DFT results

* Sr₂Cu₂Al (No. 166), +2.4% biaxial strain in the (0001) plane, other dimensions held: HSE06 hybrid DFT calculated band gap Eg 0.0 eV
* RbBaCl₃ (No. 127): PBE0 calculated lowest direct band-gap energy E_dir 6.574 eV
* NpSn₃ (No. 221): r2SCAN meta-GGA enthalpy of formation -0.3 eV atom⁻¹
* cubic Laves phase ScCo₂: PBEsol+SOC total magnetic moment per atom 0.4 μB per atom
* LaSnO (No. 129): HSE12s volume 23 Å^3/atom
* HfSn3SSe7 (P3m1): r²SCAN+D3(BJ)-ATM+SOC electron effective mass 0.49 mₑ
* C5H4F2OS2 (C2/c): r²SCAN+D3(BJ)-ATM enthalpy of formation -0.5 eV atom⁻¹
* Zr3Ga3Al2 (Pmmm): r²SCAN-L density of states within about 0.2 eV of the Fermi energy 0.486 states/eV per atom